Computed values

| Compound | Symmetry | Case | Theory | Remark | Result | measured |
|---|---|---|---|---|---|---|
| chalcopyrite CuBSe2 | I-42d | Fe substituting for B, 1 in 10 | DD-r²SCANH | - | calculated largest E_g near the Fermi energy 0.992 eV; calculated ε(lowest unoccupied) − ε(highest occupied) 0.915 eV; cell spin magnetic moment 5 μ_B; maximum atom-resolved spin moment 3.682 μ_B | - |
| Hf2NiPdSi2 | R3m | - | HISS | - | direction-averaged hole mass m_h (harmonic mean) 0.479 m0; polycrystalline shear modulus in the Voigt-Reuss-Hill approximation 84.66 GPa; VRH Young's modulus 217.3 GPa; single-crystal elastic constant C11 283.9 GPa; single-crystal elastic constant C12 114.7 GPa; single-crystal elastic constant C13 100.5 GPa | - |
| LaCN2F | - | (110) film, about 13 Å thick (on the ordered crystal's own axes), with Cl for the outermost F | DFT-PBEsol | - | CBM depth below vacuum 3.42 eV | - |
| Cd2S4SeZn3 | I-4m2 | - | DFT (r2SCAN) | - | effective mass of electrons 0.17 m0 | - |
| Au2Cu3InSn6 | P-3m1 | (10-10) surface, 7.4 Å film | DFT (r2SCAN) | doubtful | electronic DOS in a window of about ±0.2 eV centered on the Fermi energy 0.348 states/eV per atom | - |
| Hf2ZrRh | P4/mmm | neutral Zr interstitial, 32-atom cell | DFT (r2SCAN) | - | largest atomic shift in the host crystal 3.263 Å | - |
| CoGaPdTi | I-4m2 | Pb_Ga, 1 in every 8 substituted | DFT (r2SCAN) | - | substitutional energy 2.05 eV | - |
| 2H-tin(IV) sulfide | - | two-dimensional structure, number of layers: 3 | rev-vdW-DF2 | - | E_vac − E_VBM 6.85 eV | SnS2 (P-3m1): ionisation energy = 6.54 eV |
| A15 Nb3Ge | Pm-3n | Ti substituting for Ge, 1 in 8 | DFT (r2SCAN) | - | cell length a 5.155 Å; ⟨d_NN⟩ (dopant site, 12-fold coordination) 2.902 Å; relative variation of the volume per atom 0.478 % | - |
| VAu3 | P4/nmm | - | hybrid DFT (HSE06) | doubtful: it includes the strain energy of another functional's geometry | formation energy 0.03 eV/atom | - |
| alpha-tantalum hemicarbide | - | Co_Ta, 1 in every 18 substituted | DFT (r2SCAN) | doubtful | substitutional energy 2.90 eV | - |
| MgY3Zn4 | R-3m | - | DFT (r2SCAN) | - | electronic DOS in a window of about ±0.4 eV centered on the Fermi energy 0.566 states/eV per atom | - |
| Co5Y | P6/mmm | Cu_Co (6-fold site), 10% Cu substitution | DFT-PBEsol | - | electronic DOS in a window of about ±0.4 eV centered on the Fermi energy 1.330 states/eV per atom; spin polarization near E_F -63.06 %; cell spin magnetic moment 11.85 μ_B; maximum atom-resolved spin moment 1.442 μ_B | - |
| Br2Cl2Cs2F2Ge | Fmmm | - | DFT (r2SCAN) | - | cell volume per atom 30.1 Å³ per atom | - |
| Al4Ir3NiY2 | P-4m2 | - | DFT-PBEsol | doubtful: it relaxed to a cell whose proportions differ from the given one's by over 8% | electronic DOS in a window of about ±0.4 eV centered on the Fermi energy 0.554 states/eV per atom | - |
| YFeB | P4/nmm | - | SevenNet-l3i5 (machine-learned potential) | - | cell volume per atom 16.0 Å³ per atom | - |
| GaNi3Zn3 | R-3m | Si_Ga, 1 in every 4 substituted | DFT (r2SCAN) | - | cell length a 7.941 Å; unit cell dimension c 4.936 Å; ⟨d_NN⟩ (dopant site, 6-fold coordination) 2.361 Å; relative variation of the volume per atom -0.634 % | - |
| Al12Mn | Im-3 | Ru_Mn, 1 in every 4 substituted | DFT (r2SCAN) | - | cell length a 7.426 Å; ⟨d_NN⟩ (dopant site, 12-fold coordination) 2.689 Å; relative variation of the volume per atom 0.452 % | - |
| gamma-molybdenum monocarbide | - | Lu_Mo, 1 in every 18 substituted | BEEF-vdW | - | electronic DOS in a window of about ±0.4 eV centered on the Fermi energy 0.353 states/eV per atom | - |
| ordered In4.5Ga0.5Sn | P4/mmm | neutral In_Sn, 24-site supercell, all Δμ = 0 relative to the elemental phases | DFT (r2SCAN) | - | E_f -0.21 eV | - |
| kagome metal potassium vanadium antimonide | - | As_Sb (3-fold site), 1 in every 15 substituted | TM | - | electronic DOS in a window of about ±0.4 eV centered on the Fermi energy 0.592 states/eV per atom | - |
| Ca4CoMg3S8 | Fmm2 | - | DFT (r2SCAN) | doubtful: the reference from which the result counts may be unsound | formation energy referenced to the Pmmn phases of CaMgS2 and CaCoS2 6.073 meV per atom | - |
| ordered GeSe0.5Te0.5 | R3m | neutral Va_Te, 28-site supercell, all Δμ = 0 relative to the elemental phases | r²SCAN+rVV10 | - | E_f 2.67 eV | - |
| O2RbSb | C2/c | neutral Cu_i, 32-atom supercell | r²SCAN+D4 | - | cell spin magnetic moment 1 μ_B; maximum atom-resolved spin moment 0.056 μ_B | - |